Q: What does SevenNet-0 (machine-learned potential) give for ReSc6O12 (R-3, rhombohedral)?
A: The volume is 11.6 Å³/atom.